Calculated properties

MoPt6Pd (P4/mmm), Ga substituting for Pt (next to 4 Pd and 8 Pt), 1 in 24 by GGA-PBEsol => substitution energy -1.20 eV
SnSi$_{13}$ (Imm2, no. 44), As incorporated on the Si sublattice (site 1 of 7), 1 in every 26 substituted by LDA (remark: doubtful: it includes the strain energy of another functional's geometry) => substitution energy 0.38 eV
α′-Ag3In (Pm-3m), Nb substituting for Ag, 1 in 24 by LDA (remark: doubtful: it includes the strain energy of another functional's geometry) => substitution energy 0.92 eV
W$_3$Si$_5$C$_8$ (Pm, no. 6), P incorporated on the C sublattice (site 7 of 8), 1 in every 16 substituted by GGA-PBEsol => substitution energy -0.05 eV
Ru2NiCuAl4 (Cm), Fe substituting for Ni, 1 in 4 by HSE06 (remark: doubtful: it includes the strain energy of another functional's geometry) => substitution energy 1.90 eV
TlK$_2$RbCl$_4$ (P2/m, no. 10), Br incorporated on the Cl sublattice (next to 3 K, 1 Rb and 2 Tl), 1 in every 16 substituted by HSE06 => substitution energy 0.29 eV
Sn$_3$ZrS$_4$Se$_4$ (C2/m, no. 12), Te incorporated on the S sublattice (next to 2 Sn and 1 Zr), 1 in every 8 substituted by HSE06 (remark: doubtful: it includes the strain energy of another functional's geometry) => substitution energy 0.72 eV
Zn$_3$Hg$_2$S$_5$ (Cm, no. 8), Ga incorporated on the Zn sublattice (site 3 of 3), 1 in every 9 substituted by HSE06 (remark: doubtful: it includes the strain energy of another functional's geometry) => substitution energy 1.33 eV
Al$_2$Ga$_2$N$_3$P (R3m, no. 160), Sc incorporated on the Al sublattice (3-fold site), 1 in every 8 substituted by HSE06 => substitution energy -0.94 eV
rhombohedral Sb (R-3m), Pt substituting for Sb, 1 in 32 by GGA-PBEsol => substitution energy -0.07 eV
SrHgPb (Cmc21), Ta substituting for Sr, 1 in 8 by rev-vdW-DF2 => substitution energy 4.89 eV
germanium diselenide (GeSe$_2$) (I-42d, no. 122), Te incorporated on the Se sublattice, 1 in every 32 substituted by PET-OMat-S (machine-learned potential) => substitution energy 0.41 eV